Computed values

Within r²SCAN, trigonal Mg$_6$RhAg$_2$ [P-3m1] (remark: metallic, and in good metals electrons carry most of the heat) is found to have a bulk/shear modulus ratio of 2.37, a longitudinal sound velocity of 4.58 km s⁻¹, a transverse sound velocity of 2.38 km s⁻¹, a Debye sound velocity v$_D$ of 2.66 km s⁻¹, a Debye temperature T$_D$ of 301 K and a κ$_{min}$ of 0.75 W/(m·K).
Within r²SCAN, Mg2Ag2Al [C2/c] (remark: metallic, and in good metals electrons carry most of the heat) is found to have a bulk/shear modulus ratio of 1.89, a longitudinal sound velocity of 4.37 km s⁻¹, a transverse sound velocity of 2.44 km s⁻¹, a Debye sound velocity v$_D$ of 2.71 km s⁻¹, a Debye temperature T$_D$ of 308 K and a κ$_{min}$ of 0.75 W/(m·K).
tetragonal Ba$_2$CoRhO$_6$ [I4/mmm] was studied in r2SCAN+U (remark: metallic, and in good metals electrons carry most of the heat), where its bulk/shear modulus ratio equals 1.85, its longitudinal sound velocity equals 6.07 km s⁻¹, its transverse sound velocity equals 3.40 km s⁻¹, its Debye sound velocity v$_D$ equals 3.78 km s⁻¹, its Debye temperature T$_D$ equals 481 K and its κ$_{min}$ equals 1.3 W/(m·K).
trigonal RhSi$_2$O(PO$_4$)$_3$ [P321] was studied in r²SCAN, where its bulk/shear modulus ratio equals 1.11, its longitudinal sound velocity equals 5.81 km s⁻¹, its transverse sound velocity equals 3.72 km s⁻¹, its Debye sound velocity v$_D$ equals 4.08 km s⁻¹, its Debye temperature T$_D$ equals 515 K and its κ$_{min}$ equals 1.3 W/(m·K).
BaMgIn2Ga [I-4m2] was studied in r²SCAN (remark: metallic, and in good metals electrons carry most of the heat), where its bulk/shear modulus ratio equals 1.69, its longitudinal sound velocity equals 3.62 km s⁻¹, its transverse sound velocity equals 2.08 km s⁻¹, its Debye sound velocity v$_D$ equals 2.31 km s⁻¹, its Debye temperature T$_D$ equals 227 K and its κ$_{min}$ equals 0.47 W/(m·K).
tetragonal NbWMo [I4mm] was studied in r²SCAN (remark: metallic, and in good metals electrons carry most of the heat), where its bulk/shear modulus ratio equals 2.24, its longitudinal sound velocity equals 5.68 km s⁻¹, its transverse sound velocity equals 3.00 km s⁻¹, its Debye sound velocity v$_D$ equals 3.36 km s⁻¹, its Debye temperature T$_D$ equals 393 K and its κ$_{min}$ equals 1.0 W/(m·K).
BaSr2CaTe4 [P2/m] was studied in r2SCAN+rVV10, where its bulk/shear modulus ratio equals 1.63, its longitudinal sound velocity equals 3.72 km s⁻¹, its transverse sound velocity equals 2.16 km s⁻¹, its Debye sound velocity v$_D$ equals 2.40 km s⁻¹, its Debye temperature T$_D$ equals 213 K and its κ$_{min}$ equals 0.40 W/(m·K).
Within r²SCAN, rhombohedral Pd$_3$CuGa$_4$ [R3] (remark: metallic, and in good metals electrons carry most of the heat) is found to have a bulk/shear modulus ratio of 2.51, a longitudinal sound velocity of 4.78 km s⁻¹, a transverse sound velocity of 2.44 km s⁻¹, a Debye sound velocity v$_D$ of 2.73 km s⁻¹, a Debye temperature T$_D$ of 334 K and a κ$_{min}$ of 0.90 W/(m·K).
Ti3Pd4As4 [I-42m] was studied in r²SCAN, where its bulk/shear modulus ratio equals 3.90, its longitudinal sound velocity equals 4.91 km s⁻¹, its transverse sound velocity equals 2.15 km s⁻¹, its Debye sound velocity v$_D$ equals 2.43 km s⁻¹, its Debye temperature T$_D$ equals 273 K and its κ$_{min}$ equals 0.73 W/(m·K).
triclinic C$_{20}$H$_{28}$S$_4$ [P-1] was studied in r2SCAN+rVV10, where its bulk/shear modulus ratio equals 1.94, its longitudinal sound velocity equals 3.67 km s⁻¹, its transverse sound velocity equals 2.03 km s⁻¹, its Debye sound velocity v$_D$ equals 2.26 km s⁻¹, its Debye temperature T$_D$ equals 321 K and its κ$_{min}$ equals 0.98 W/(m·K).
rhombohedral InGe$_6$Te$_8$ [R-3] was studied in r2SCAN+rVV10 (remark: metallic, and in good metals electrons carry most of the heat), where its bulk/shear modulus ratio equals 2.52, its longitudinal sound velocity equals 2.52 km s⁻¹, its transverse sound velocity equals 1.29 km s⁻¹, its Debye sound velocity v$_D$ equals 1.44 km s⁻¹, its Debye temperature T$_D$ equals 137 K and its κ$_{min}$ equals 0.29 W/(m·K).
Within r²SCAN, triclinic Zr$_3$MoMn$_8$ [P1] (remark: metallic, and in good metals electrons carry most of the heat) is found to have a bulk/shear modulus ratio of 1.16, a longitudinal sound velocity of 5.20 km s⁻¹, a transverse sound velocity of 3.29 km s⁻¹, a Debye sound velocity v$_D$ of 3.62 km s⁻¹, a Debye temperature T$_D$ of 428 K and a κ$_{min}$ of 1.0 W/(m·K).
rhombohedral BaCaPdAl [R3m] was studied in r2SCAN+rVV10 (remark: metallic, and in good metals electrons carry most of the heat), where its bulk/shear modulus ratio equals 3.64, its longitudinal sound velocity equals 2.86 km s⁻¹, its transverse sound velocity equals 1.28 km s⁻¹, its Debye sound velocity v$_D$ equals 1.45 km s⁻¹, its Debye temperature T$_D$ equals 134 K and its κ$_{min}$ equals 0.29 W/(m·K).
Within r²SCAN, Sr2YCu3O7 [Pmmm] (remark: metallic, and in good metals electrons carry most of the heat) is found to have a bulk/shear modulus ratio of 2.26, a longitudinal sound velocity of 6.18 km s⁻¹, a transverse sound velocity of 3.26 km s⁻¹, a Debye sound velocity v$_D$ of 3.64 km s⁻¹, a Debye temperature T$_D$ of 468 K and a κ$_{min}$ of 1.3 W/(m·K).
MnPt2O6 [P-31m] was studied in r²SCAN, where its bulk/shear modulus ratio equals 1.88, its longitudinal sound velocity equals 6.22 km s⁻¹, its transverse sound velocity equals 3.47 km s⁻¹, its Debye sound velocity v$_D$ equals 3.86 km s⁻¹, its Debye temperature T$_D$ equals 532 K and its κ$_{min}$ equals 1.6 W/(m·K).
Within r2SCAN+rVV10, C36H34CoN2O6 [P-1] is found to have a bulk/shear modulus ratio of 2.09, a longitudinal sound velocity of 4.10 km s⁻¹, a transverse sound velocity of 2.22 km s⁻¹, a Debye sound velocity v$_D$ of 2.47 km s⁻¹, a Debye temperature T$_D$ of 349 K and a κ$_{min}$ of 1.1 W/(m·K).
Within r²SCAN, GaCr3S5 [P1] is found to have a bulk/shear modulus ratio of 1.55, a longitudinal sound velocity of 4.97 km s⁻¹, a transverse sound velocity of 2.93 km s⁻¹, a Debye sound velocity v$_D$ of 3.24 km s⁻¹, a Debye temperature T$_D$ of 361 K and a κ$_{min}$ of 0.84 W/(m·K).
hexagonal CaRh$_3$Ge$_2$ [P6/mmm] was studied in r²SCAN (remark: metallic, and in good metals electrons carry most of the heat), where its bulk/shear modulus ratio equals 1.87, its longitudinal sound velocity equals 5.70 km s⁻¹, its transverse sound velocity equals 3.18 km s⁻¹, its Debye sound velocity v$_D$ equals 3.54 km s⁻¹, its Debye temperature T$_D$ equals 410 K and its κ$_{min}$ equals 1.0 W/(m·K).
monoclinic AgGaSn [Cm] was studied in r²SCAN (remark: metallic, and in good metals electrons carry most of the heat), where its bulk/shear modulus ratio equals 3.76, its longitudinal sound velocity equals 3.39 km s⁻¹, its transverse sound velocity equals 1.50 km s⁻¹, its Debye sound velocity v$_D$ equals 1.70 km s⁻¹, its Debye temperature T$_D$ equals 185 K and its κ$_{min}$ equals 0.48 W/(m·K).
tetragonal Pd$_5$SbSe [P4/mmm] was studied in r²SCAN (remark: metallic, and in good metals electrons carry most of the heat), where its bulk/shear modulus ratio equals 5.12, its longitudinal sound velocity equals 4.10 km s⁻¹, its transverse sound velocity equals 1.61 km s⁻¹, its Debye sound velocity v$_D$ equals 1.83 km s⁻¹, its Debye temperature T$_D$ equals 212 K and its κ$_{min}$ equals 0.62 W/(m·K).
Within r²SCAN, trigonal K$_3$Nb$_3$O$_6$(BO$_3$)$_2$ [P31m] is found to have a bulk/shear modulus ratio of 2.55, a longitudinal sound velocity of 7.07 km s⁻¹, a transverse sound velocity of 3.59 km s⁻¹, a Debye sound velocity v$_D$ of 4.02 km s⁻¹, a Debye temperature T$_D$ of 506 K and a κ$_{min}$ of 1.4 W/(m·K).
Within r²SCAN, tetragonal Ti$_4$TaC$_4$ [I4/m] (remark: metallic, and in good metals electrons carry most of the heat) is found to have a bulk/shear modulus ratio of 1.42, a longitudinal sound velocity of 8.06 km s⁻¹, a transverse sound velocity of 4.86 km s⁻¹, a Debye sound velocity v$_D$ of 5.37 km s⁻¹, a Debye temperature T$_D$ of 710 K and a κ$_{min}$ of 1.9 W/(m·K).
Within r²SCAN, rhombohedral SrNiZn$_2$ [R-3m] (remark: metallic, and in good metals electrons carry most of the heat) is found to have a bulk/shear modulus ratio of 2.43, a longitudinal sound velocity of 4.06 km s⁻¹, a transverse sound velocity of 2.09 km s⁻¹, a Debye sound velocity v$_D$ of 2.34 km s⁻¹, a Debye temperature T$_D$ of 254 K and a κ$_{min}$ of 0.61 W/(m·K).
SnP7 [P21/c] was studied in r²SCAN, where its bulk/shear modulus ratio equals 1.40, its longitudinal sound velocity equals 4.46 km s⁻¹, its transverse sound velocity equals 2.70 km s⁻¹, its Debye sound velocity v$_D$ equals 2.98 km s⁻¹, its Debye temperature T$_D$ equals 316 K and its κ$_{min}$ equals 0.69 W/(m·K).